[HSE06] monoclinic HfO2 (space group P21/c), interstitial Ir, net spin 2 μB at charge +5 and 1 μB at charge +4 (remark: an unsure charge correction; such energies were too low in their lab check): photon energy of vertical emission on electron capture at charge +5, if radiative = 4.77 eV
[HISS] alpha-quartz SiO2, complex of arsenic substituting for silicon and a missing oxygen atom, net spin 1 μB at charge 0 and 0 μB at charge -1 (remark: such values missed their lab check): photon energy of vertical emission on electron capture at charge 0, if radiative = 1.03 eV, vertical photoionisation energy for electron release from charge state -1 = 4.49 eV, vertical photoluminescence energy for hole capture at charge -1 = 4.49 eV, vertical optical transition energy for hole ionization at q = 0 = 7.95 eV
[HISS] monoclinic ZrO2 (space group P2_1/c), missing zirconium atom, net spin 1 μB at charge -3 and 0 μB at charge -4 (remark: one charge is never the lowest (negative U); the host also self-traps holes; such values missed their lab check): vertical photoluminescence energy for hole capture at charge -4 = 0.74 eV, vertical optical transition energy for hole ionization at q = -3 = 4.16 eV
[HSE06] α-Al2O3 (space group R-3c), phosphorus substituting for oxygen, net spin 0 μB at charge +3 and 1 μB at charge +2, in a metastable form at charge +2 (remark: it has rearranged away from the named sites; one charge is never the lowest (negative U); such energies were too low in their lab check): photon energy of vertical emission on electron capture at charge +3, if radiative = 1.51 eV, vertical photoionisation energy for electron release from charge state +2 = 5.00 eV, vertical photoluminescence energy for hole capture at charge +2 = 3.11 eV, vertical optical transition energy for hole ionization at q = +3 = 6.60 eV
[HSE06] beta-Ga2O3 (space group C2/m), As on O's site, on the O site with 3 Ga neighbours at a mean 1.91 Å, net spin 1 μB at charge +2 and 0 μB at charge +1, in a metastable form at charge +1 (remark: one charge is never the lowest (negative U); such energies were too low in their lab check): photon energy of vertical emission on electron capture at charge +2, if radiative = 0.90 eV, vertical photoionisation energy for electron release from charge state +1 = 3.09 eV
[HISS] GaN, tungsten interstitial, net spin 2 μB at charge +2 and 1 μB at charge +1, in a metastable form at charge +2 (remark: such values missed their lab check): photon energy of vertical emission on electron capture at charge +2, if radiative = 0.57 eV, vertical photoionisation energy for electron release from charge state +1 = 2.80 eV, vertical photoluminescence energy for hole capture at charge +1 = 1.26 eV, vertical optical transition energy for hole ionization at q = +2 = 3.48 eV
[HSE06] zinc blende Si0.5Ge0.5, silicon divacancy, an ordered alloy, net spin 1 μB at charge +1 and 0 μB at charge 0 (remark: the same atoms are lower as another defect; it has rearranged away from the named sites; the spin is unsure; may be a broken-symmetry spin state; such energies were too low in their lab check): photon energy of vertical emission on electron capture at charge +1, if radiative = 0.88 eV, vertical optical transition energy for hole ionization at q = +1 = 0.21 eV
[r²SCAN] InGaZnO4 (space group P2/m), Pt on Ga's site, with its cations ordered, net spin 0 μB at charge +1 and 1 μB at charge 0 (remark: a lower electronic state was found; such energies were too low in their lab check): photon energy of vertical emission on electron capture at charge +1, if radiative = 0.31 eV, vertical optical transition energy for hole ionization at q = +1 = 1.48 eV
[DD-r2SCAN] β-Si3N4, antimony substituting for silicon, net spin 0 μB at charge +1 and 1 μB at charge 0 (remark: one charge is never the lowest (negative U); such values missed their lab check): photon energy of vertical emission on electron capture at charge +1, if radiative = 1.68 eV, vertical photoionisation energy for electron release from charge state 0 = 4.35 eV, vertical photoluminescence energy for hole capture at charge 0 = 2.61 eV, vertical optical transition energy for hole ionization at q = +1 = 5.27 eV
[HSE06] 4H-SiC, silicon self-interstitial, net spin 1 μB at charge +3 and 0 μB at charge +2 (remark: one charge is never the lowest (negative U); such energies were too low in their lab check): photon energy of vertical emission on electron capture at charge +3, if radiative = 1.93 eV, vertical photoionisation energy for electron release from charge state +2 = 2.64 eV, vertical photoluminescence energy for hole capture at charge +2 = 0.50 eV, vertical optical transition energy for hole ionization at q = +3 = 1.21 eV
[HISS] Si, gallium-vacancy complex, net spin 0 μB at charge +1 and 1 μB at charge 0 (remark: such values missed their lab check): photon energy of vertical emission on electron capture at charge +1, if radiative = 0.97 eV, vertical photoionisation energy for electron release from charge state 0 = 1.23 eV, vertical photoluminescence energy for hole capture at charge 0 = 0.19 eV, vertical optical transition energy for hole ionization at q = +1 = 0.45 eV